First-principles data

Calculations on WRh3 [P63/mmc] with r²SCAN yield a W–Rh nearest-neighbor distance of 2.68 angstrom.

Calculations on TlSc2F7 [Cmmm] with r²SCAN yield a Sc–F nearest-neighbor distance of 2.04 angstrom and a Tl–F nearest-neighbor distance of 2.86 angstrom.

Calculations on TaPdAl [I4mm] with r²SCAN yield a Pd–Al nearest-neighbor distance of 2.59 angstrom and a Ta–Al nearest-neighbor distance of 2.80 angstrom.

Calculations on Ca2Ni2Ir [C2/c] with r²SCAN yield a Ni–Ir nearest-neighbor distance of 2.40 angstrom and a Ca–Ni nearest-neighbor distance of 2.87 angstrom.

Calculations on Y2ScAg [P4/mmm] with r²SCAN yield an Y–Ag nearest-neighbor distance of 3.13 angstrom and an Y–Sc nearest-neighbor distance of 3.46 angstrom.

With r²SCAN, we obtain for Ho2Co12P7 [P-6] a Co–P nearest-neighbor distance of 2.11 angstrom and a Ho–P nearest-neighbor distance of 2.80 angstrom.

Calculations on Ba3Ge2B6O16 [P-1] with r²SCAN yield a B–O nearest-neighbor distance of 1.34 angstrom, a Ge–O nearest-neighbor distance of 1.74 angstrom and a Ba–O nearest-neighbor distance of 2.67 angstrom.

Calculations on KAuNpS3 [Cmcm] with r²SCAN+rVV10 yield an Au–S nearest-neighbor distance of 2.40 angstrom, a Np–S nearest-neighbor distance of 2.72 angstrom and a K–S nearest-neighbor distance of 3.19 angstrom.

With r²SCAN+U, we obtain for BaCd2CoF8 [P2/m] a Co–F nearest-neighbor distance of 2.06 angstrom, a Cd–F nearest-neighbor distance of 2.20 angstrom and a Ba–F nearest-neighbor distance of 2.57 angstrom.

With r²SCAN, we obtain for YFe3 [R-3m] a Fe–Fe nearest-neighbor distance of 2.45 angstrom and an Y–Fe nearest-neighbor distance of 3.00 angstrom.

Calculations on CuAl2Te3I [Cm] with r²SCAN+rVV10 yield an Al–I nearest-neighbor distance of 2.55 angstrom, a Cu–Te nearest-neighbor distance of 2.55 angstrom and an Al–Te nearest-neighbor distance of 2.61 angstrom.

Calculations on CaCo3P2 [C2/m] with r²SCAN yield a Co–P nearest-neighbor distance of 2.15 angstrom and a Ca–P nearest-neighbor distance of 2.82 angstrom.

With r²SCAN, we obtain for ZrTaAlC [P-3m1] a Ta–C nearest-neighbor distance of 2.20 angstrom, a Zr–C nearest-neighbor distance of 2.26 angstrom and a Ta–Al nearest-neighbor distance of 2.88 angstrom.

Calculations on BaOsCl6 [R-3m] with r²SCAN+rVV10 yield an Os–Cl nearest-neighbor distance of 2.33 angstrom and a Ba–Cl nearest-neighbor distance of 3.29 angstrom.

Calculations on MnPtSe4 [C2/m] with r²SCAN+rVV10 yield a Mn–Se nearest-neighbor distance of 2.49 angstrom and a Pt–Se nearest-neighbor distance of 2.51 angstrom.

Calculations on BaSn5Te7 [Cmcm] with r²SCAN+rVV10 yield a Sn–Te nearest-neighbor distance of 2.94 angstrom and a Ba–Te nearest-neighbor distance of 3.41 angstrom.

With r²SCAN, we obtain for Mg5CrS6 [C2/m] a Cr–S nearest-neighbor distance of 2.48 angstrom and a Mg–S nearest-neighbor distance of 2.56 angstrom.

Calculations on MgRh2Ga3 [Cmmm] with r²SCAN yield a Rh–Ga nearest-neighbor distance of 2.52 angstrom and a Mg–Rh nearest-neighbor distance of 2.74 angstrom.

Calculations on Li4MnNbW2O12 [P1] with r²SCAN+U yield a W–O nearest-neighbor distance of 1.81 angstrom, a Nb–O nearest-neighbor distance of 1.84 angstrom, a Mn–O nearest-neighbor distance of 1.92 angstrom and a Li–O nearest-neighbor distance of 1.95 angstrom.

With r²SCAN+rVV10, we obtain for Y2PdTe [Cmcm] an Y–Pd nearest-neighbor distance of 2.84 angstrom and an Y–Te nearest-neighbor distance of 3.09 angstrom.

With r²SCAN, we obtain for Sc6TcO12 [R-3] a Tc–O nearest-neighbor distance of 1.91 angstrom and a Sc–O nearest-neighbor distance of 2.03 angstrom.

Calculations on La3RuSi3 [C2/m] with r²SCAN yield a Ru–Si nearest-neighbor distance of 2.37 angstrom, a Si–Si nearest-neighbor distance of 2.47 angstrom and a La–Si nearest-neighbor distance of 2.98 angstrom.

With r²SCAN+rVV10, we obtain for La7Bi2SbN2 [I4/mmm] a La–N nearest-neighbor distance of 2.41 angstrom, a La–Bi nearest-neighbor distance of 3.42 angstrom and a La–Sb nearest-neighbor distance of 3.46 angstrom.

Calculations on Ti3CuAl3Ge2 [P-62m] with r²SCAN yield a Cu–Al nearest-neighbor distance of 2.44 angstrom, an Al–Ge nearest-neighbor distance of 2.53 angstrom and a Ti–Cu nearest-neighbor distance of 2.59 angstrom.